DFT results

* Ba2Rh in P-3m1, no. 164, (11-20)-oriented surface, 8.8 Å film: DFT-r2SCAN (remark: doubtful) density of states within about 0.2 eV of the Fermi level 0.880 states/eV per atom
* Zr3CoGe2 in Pnma, no. 62, (001)-oriented surface, 15.6 Å film: HSE12 density of states within about 0.2 eV of the Fermi level 0.458 states/eV per atom
* TiMn2Ga3, (100) film, about 8 Å thick ({110} on the underlying tetragonal axes), with Zn for the outermost Ga: DFT-r2SCAN (remark: doubtful) density of states within about 0.2 eV of the Fermi level 0.752 states/eV per atom, spin polarisation near the Fermi level -27.83 %, largest spin moment on one atom 4.062 μB
* SrAg2Al2 in P4/nmm, no. 129, (110)-oriented surface, 8.8 Å film: SG4 density of states within about 0.2 eV of the Fermi level 0.542 states/eV per atom